Computed values

We ran DFT (LDA) on the (100) thallium hexafluoroantimonate surface [C2/m] (15.3 Å thick) and found that its E_vac − E_VBM is 8.9 eV.